crystal  symmetry  theory  long-wavelength index of refraction  high-frequency dielectric constant  index of refraction n for 589 nm light  double refraction at long wavelengths  optical birefringence at 589 nm  direct absorption edge (α = 1 μm⁻¹) [eV]
TlSr$_{2}$AtO$_{6}$  R3, no. 146  r²SCAN shifted to the HSE06 gap with spin–orbit coupling  2.50  6.24  3.15  0.046  0.099  2.29